Formula; Space group; Case; Functional; Remark; Result
bare TiN(100); -; ordered monolayer of the phosphonic acid C12H27O3P (R-PO(OH)2 → RPO3* + H2, R = dodecyl), 3.74 molecules per nm², 1 per cell; BEEF-vdW on rev-vdW-DF2 geometries; not checked against measurements; "average reaction energy per adsorbate (uncoated surface and gas as reference, negative = favourable) -3.14 eV; substrate work function before coating 3.15 eV"
gas-phase DEA reaction PH(CF3) + e⁻ → P(CF3) + H⁻; -; -; ωB97M-V//ωB97X-D3(BJ); not checked against measurements; minimum energy thermochemically required for the reaction at 0 K 2.56 eV
gaseous OsO2F2; -; name: difluorodioxoosmium; ωB97M-V//ωB97X-D3(BJ); -; "Os 5d AO contribution to the ionized MO (vertical ionization) 58 %; F 2p AO contribution to the ionized MO (vertical ionization) 20 %; O 2p AO contribution to the ionized MO (vertical ionization) 14 %; Os 6s AO contribution to the ionized MO (vertical ionization) 6 %; RMS radius of the vertically ionized orbital 1.4 Å"
rock salt AlN with Li on 4.17% of the cation sites and V on 4.17% of the cation sites; -; stress-free, one quasi-random Al44Li2V2N48 cell; r2SCAN+rVV10; -; V per cation 16.55 Å^3
HBr on Al-terminated gamma-TiAl(110); -; -; optB88-vdW//rev-vdW-DF2; the same calculation in rev-vdW-DF2 missed its lab check; adsorption energy E_ads (negative = bound) -0.32 eV
amorphous In-Zn mixed oxide with a molar In-to-Zn ratio of 1:3; -; "O atom (bonded to 4 Zn; 3.80 Å from the defect) at an O vacancy holding one H (charge -1; as H on metal; the missing O was bonded to 1 In and 3 Zn; nearest metals Zn at 1.9 Å, Zn at 2.0 Å, Zn at 2.1 Å, In at 2.1 Å and Zn at 3.0 Å)"; DFT (r2SCAN); "such values missed their lab check; a learned potential made the glass; it may ionize in a larger cell; metals trap two of the electrons, and in HSE06 such forms are almost never as stable as charge +1; the sign means little, as η is near 1"; "C_Q (e²qQ/h) of ¹⁷O -2.39 MHz; EFG asymmetry parameter η 0.93"
oxygen vacancy in amorphous In–Ga–Zn–O (In:Ga:Zn = 1:1:4); -; electron chemical potential at the CBM, ½O2 as the reservoir; DD-PBE0; "a learned potential made the glass; not checked against measurements"; formation energy standard deviation among defect sites, charge +2 0.65 eV
cyclo[CH2CH2CH2CH2CH2CH2CH2CH2]* + * → cyclo[CH2CH2CH2CH2CH2CH2CH2CH]* + H* over Ir(111); -; -; harmonic transition-state theory on r2SCAN+rVV10//rev-vdW-DF2; the same calculation in rev-vdW-DF2 missed its lab check on barriers; "log10 of the forward rate coefficient in s⁻¹ at 200 °C 7.6; log10 of the forward rate coefficient in s⁻¹ at 300 °C 8.5; log10 of the forward rate coefficient in s⁻¹ at 400 °C 9.1; log10(k_rev/s⁻¹) at 300 °C, per site at unit coverages 6.9; log10 of the reactive sticking probability at 300 °C 0.0"
alpha-Al2O3; R-3c; Zr on Al's site next to interstitial H, charge -1, C3 symmetry; HSE06 at r2SCAN's lattice; -; bond length r(H–Al) in the defect centre 1.688 Å
Co(CO)3(NO) adsorbed on bare CoSi2(111), ending in a Si-Co-Si trilayer; -; coverage 0.91 per nm², reacted: split into CoC2NO3 (on Co and Si) and CO (on Co), 1 Co-C bond opened; r2SCAN+rVV10; "not checked against measurements; other products may be lower"; ΔE_ads, reactive, from the gas phase (exothermic < 0) -2.40 eV
gas-phase reaction iPr-dad → CH3CH(CH3)NCHCHN + CH3CHCH3; -; iPr-dad: 1,4-diisopropyl-1,4-diazabutadiene; r2SCAN-D4//PBE0-D3(BJ); not checked against measurements; ΔH_rxn at 298 K 286.5 kJ/mol
Si(100)-2×1 surface saturated with H–Si–Si–NH2 dimers, all oriented the same way within a row; -; "Si atom (in ClH2Si; bonded to 2 H and Cl, and to N of the surface) of reacted SiH2Cl2 (split into ClH4NSi (with NH2 from the slab, with no bond to the surface) and Cl (on Si)), surface concentration Γ = 0.85 nm⁻²"; r2SCAN ΔSCF on r2SCAN+rVV10 geometries; "not checked against measurements; other products may be lower"; "Si 2p3/2 XPS chemical shift vs. Si bonded to 2 H and 2 Cl in SiH2Cl2 vapor -2.68 eV; Si 2p3/2 core-level shift excluding final-state screening (vs. Si coordinated to 2 H and 2 Cl in SiH2Cl2 gas) -1.58 eV; final-state term of ΔEB(Si 2p3/2) relative to Si coordinated to 2 H and 2 Cl in gaseous SiH2Cl2 -1.10 eV"
gas-phase reaction AlH2(NMe2) → AlH + HNMe2; -; -; transition-state theory on CCSD(T)//PBE0-D3(BJ); not checked against measurements; "log10 of the high-pressure-limit rate constant in s⁻¹ at 200 °C -16.7; log10 of the high-pressure-limit rate constant in s⁻¹ at 300 °C -11.4; log10 of the high-pressure-limit rate constant in s⁻¹ at 400 °C -7.6"
hafnium zirconate; Pc; pair made of a F substitutional on O and a vacancy on the O sublattice, polar orthorhombic phase, Hf and Zr in alternate (001) planes, charge 0, spin 1/2, on the O site with 2 Hf and 1 Zr at a mean 2.11 Å and the O site with 2 Hf and 2 Zr at a mean 2.19 Å, about C1 symmetry, nucleus: Zr with 6 O at 2.05 to 2.27 Å, 3.53 Å from the atom with the most spin; PBEsol on HSE06 geometries; "hardly checked against measurements for such a metal; much of the isotropic part may be the PAW potential's error; the isotropic part is numerically unsure by about 3 MHz; the orbital term is left out, and may be large; the isotropic part lacks core polarization"; isotropic hyperfine parameter a for zirconium-91 -7.96 MHz
amorphous InGaZnO4; -; "O atom (bonded to 2 Ga and 1 Zn; 2.88 Å from the defect) at an O vacancy (charge +2; the missing O was bonded to 3 In and 1 Ga; nearest metals In at 2.2 Å, Ga at 2.4 Å, In at 2.4 Å, In at 2.6 Å and Ga at 3.4 Å)"; DFT (r2SCAN); "not checked against measurements; a learned potential made the glass; without the cell's charged background, about 0.2 eV higher per unit of positive charge; with the core hole its sign may differ"; "O 1s binding energy shift in the initial-state approximation, relative to the O mean in the pristine film 0.43 eV; O 1s BE shift (initial state only, same atom, defective minus pristine) -0.08 eV"
gaseous PdO(OH); -; name: hydroxooxopalladium; binary-encounter-Bethe (BEB) theory on Hartree-Fock orbitals with an ωB97M-V threshold; "not checked against measurements; its ionization threshold is unsure; Hartree-Fock's electronic state may differ from DFT's"; "electron-impact ionization rate constant (Maxwellian EEDF, Te = 2 eV) 8.9e-17 m³/s; electron-impact ionization rate constant (Maxwellian EEDF, Te = 3 eV) 8.8e-16 m³/s; electron-impact ionization rate constant (Maxwellian EEDF, Te = 5 eV) 6.9e-15 m³/s; electron-impact ionization rate constant (Maxwellian EEDF, Te = 10 eV) 4.2e-14 m³/s"